Compound & Symmetry & Case & Method & Distance from the Bi atom to its nearest neighbour, N (charge -2) [Å] & Displacement of the Bi atom from the lattice site (charge -2) [Å] & Distance from the Bi atom to its nearest neighbour, N (charge -3) [Å] & Displacement of the Bi atom from the lattice site (charge -3) [Å] \\
\hline
CN$_4$Si$_2$ & Aea2 & Bi$_{\mathrm{Si}}$ center & DFT-r2SCAN & 2.26 & 1.11 & 2.26 & 1.27 \\